{"compound": "S1 Si1", "space_group": "Pnma", "method": "HSE06+D3", "remark": "with a line 97% as strong at 329 cm⁻¹", "HSE06 frequency of the most intense IR mode [cm⁻¹]": 309}
{"compound": "Al1 Cu1 Hg2 S4", "space_group": "I-4", "method": "r²SCAN", "calculated min. direct gap [eV]": 0.50}
{"compound": "Co4 La1 Th1", "space_group": "R3m", "method": "r²SCAN", "G [GPa]": 27, "Young's modulus (Y) [GPa]": 73}
{"compound": "Hf1 Pd6 Sn1", "space_group": "Fm-3m", "method": "r²SCAN", "ρph(300 K) along the best-conducting direction (r2SCAN) [micro-ohm cm]": 23.73, "resistivity ratio of the least conductive to the most conductive direction at the r2SCAN level": 1.00, "electrical resistivity due to phonon scattering at 77 K, calculated with Ziman's formula and the r2SCAN functional [micro-ohm cm]": 4.53, "phonon-limited TCR at 300 K [% per K]": 0.349, "Drude momentum relaxation time at T = 300 K calculated with r²SCAN [fs]": 28.9, "intraband plasma energy at the r2SCAN level [eV]": 2.67}